Simulation summary

Formula; Space group; Method; Result
Tl₄BiBr₇; C2/m, No. 12; r²SCAN+rVV10; "mean Bader basin volume (Tl) 33.0 Å³; mean Bader basin volume (Bi) 21.1 Å³; mean Bader basin volume (Br) 37.1 Å³"
hcp metallic lead; P6₃/mmc, No. 194; r²SCAN; mean Bader basin volume (Pb) 30.9 Å³
CrMn₂Ru₅; Cm, No. 8; r²SCAN; "mean Bader basin volume (Cr) 10.1 Å³; mean Bader basin volume (Mn) 10.5 Å³; mean Bader basin volume (Ru) 15.3 Å³"
SrAg₂(CO₃)₂; P3̄, No. 147; r²SCAN+rVV10; "mean Bader basin volume (Ag) 20.3 Å³; mean Bader basin volume (Sr) 16.5 Å³; mean Bader basin volume (C) 2.8 Å³; mean Bader basin volume (O) 14.7 Å³"
Ag2In3Sn4; C2/m; r²SCAN; "mean Bader basin volume (Ag) 20.6 Å³; mean Bader basin volume (In) 25.1 Å³; mean Bader basin volume (Sn) 27.7 Å³"
Mg₆NiRh₅; Immm, No. 71; r²SCAN; "mean Bader basin volume (Mg) 5.2 Å³; mean Bader basin volume (Ni) 19.8 Å³; mean Bader basin volume (Rh) 24.9 Å³"
Sc₆Pd₅Ge; P2/m, No. 10; r²SCAN; "mean Bader basin volume (Sc) 11.0 Å³; mean Bader basin volume (Pd) 24.9 Å³; mean Bader basin volume (Ge) 25.8 Å³"
Hg₂As₃Br; C2/c, No. 15; r²SCAN+rVV10; "mean Bader basin volume (Hg) 25.0 Å³; mean Bader basin volume (As) 23.3 Å³; mean Bader basin volume (Br) 32.6 Å³"
BaNiCuZn; R3m; r²SCAN; "mean Bader basin volume (Ba) 29.7 Å³; mean Bader basin volume (Ni) 18.7 Å³; mean Bader basin volume (Cu) 18.4 Å³; mean Bader basin volume (Zn) 18.7 Å³"
Mg₅Au₂In₄; Pbam, No. 55; r²SCAN; "mean Bader basin volume (Mg) 6.9 Å³; mean Bader basin volume (Au) 32.9 Å³; mean Bader basin volume (In) 32.9 Å³"
SrMgGe₂O₆; C2/c, No. 15; r²SCAN; "mean Bader basin volume (Sr) 16.1 Å³; mean Bader basin volume (Mg) 4.7 Å³; mean Bader basin volume (Ge) 7.8 Å³; mean Bader basin volume (O) 14.8 Å³"
Sc₂PdGa; P4/mmm, No. 123; r²SCAN; "mean Bader basin volume (Sc) 11.4 Å³; mean Bader basin volume (Pd) 25.5 Å³; mean Bader basin volume (Ga) 24.7 Å³"
CaAl; I4/mmm, No. 139; r²SCAN; "mean Bader basin volume (Ca) 15.8 Å³; mean Bader basin volume (Al) 35.8 Å³"
BaTaP; P4/nmm; r²SCAN+rVV10; "mean Bader basin volume (Ba) 41.2 Å³; mean Bader basin volume (Ta) 16.8 Å³; mean Bader basin volume (P) 27.3 Å³"
Li₃ZnNb₄O₁₂; P1, No. 1; r²SCAN; "mean Bader basin volume (Li) 3.2 Å³; mean Bader basin volume (Zn) 9.2 Å³; mean Bader basin volume (Nb) 9.2 Å³; mean Bader basin volume (O) 13.3 Å³"
HgThV₂O₈; I4̄m2, No. 119; r²SCAN; "mean Bader basin volume (Hg) 17.0 Å³; mean Bader basin volume (Th) 17.0 Å³; mean Bader basin volume (V) 7.5 Å³; mean Bader basin volume (O) 15.2 Å³"